DFT results

Crystal, System, Functional, Remark, "Vertical defect level above the valence band edge of amorphous ZrO2, charge state +1 to +2 [eV]", Relaxation energy after the vertical transition from charge +1 to +2 [eV], "Offset ΔQ of the potential energy minima in the configuration coordinate diagram, +2/+1 [amu^½ Å]"
oxygen vacancy (V_O) close to the interface between amorphous ZrO2 and amorphous Al2O3, "3-coordinated site (all Al) in amorphous Al2O3, 3.0 Å away from interface 1", HSE, one site in one model; a metastable level; the glass itself may hold the carrier; not converged with the cell's size; a lower structure may be missing; this method missed its lab check; includes rebonding, 1.95, 2.84, 10.4